amorphous InGaZnO4 of low density (5.53 g/cm³), O atom (bonded to 2 In, 1 Ga and 1 Zn; 2.87 Å from the defect) at interstitial H (charge -1; as H on metal; nearest metals Ga at 1.5 Å, Ga at 2.5 Å, Ga at 2.6 Å, Zn at 3.2 Å and Ga at 3.4 Å) by LAK on r2SCAN geometries (remark: such values missed their lab check; a learned potential made the glass; usually not the lowest form at this charge; includes a lasting rearrangement of the glass) -> C_Q(¹⁷O) -2.05 MHz